Calculated properties

Experiment gives Fe (Im-3m) a mean surface energy of 1.95 J/m² (in ultra high vacuum or helium). We ran PBEsol on the (110) surface of bcc Fe in Im-3m (5.9 Å film) and found that its surface energy γ is 2.93 J/m2.

We ran r2SCAN on the ordered Cd$_{0.5}$Zn$_{0.5}$S$_{0.5}$Se$_{0.5}$(11$\bar{2}$0) surface in R3m, no. 160 (10.0 Å slab) and found that its surface energy γ is 0.29 J/m2.

We ran PBE on the (100) facet of HfO$_2$ (hafnium dioxide) in Pca2$_1$, no. 29 (7.8 Å slab) (remark: doubtful: it includes the strain energy of another functional's geometry) and found that its surface energy γ is 1.14 J/m2.

Experimentally, Pt (Fm-3m) has a mean surface energy of 2.28 J/m² (at the melting point). We ran MACE-MPA-0 (machine-learned potential) on the fcc platinum(110) surface (9.8 Å slab) and found that its surface energy γ is 2.06 J/m2.